titanium dioxide (101) (P42/mnm) covered by iridium oxide (101) by r²SCAN+rVV10 (remark: this method failed a lab check: work of separation) -> work of separation 3.59 J/m²
silicon (110) covered by lithium fluoride (100), fit 4 by r²SCAN+rVV10 -> work of separation 0.225 J/m², shortest distance across 1.72 Å, interface dipole -1.87 eV
P-3m1 Sc2C(0001) on P63/mmc CuS(0001) by r²SCAN+rVV10 -> work of separation 4.71 J/m², shortest distance across 2.41 Å, contact potential 0.593 eV
gallium arsenide (110) covered by monoclinic gallium oxide (100) by r²SCAN+rVV10 -> work of separation 0.336 J/m², shortest distance across 3.00 Å, interface dipole 0.521 eV